Computed values

With r2SCAN+rVV10, we obtain for the Ca2InN(0 2 1) surface (space group Cmcm) a work function φ of 2.6 eV. Calculations on the (101) surface of La4In (space group I4/m) with r2SCAN+rVV10 yield a work function φ of 2.8 eV.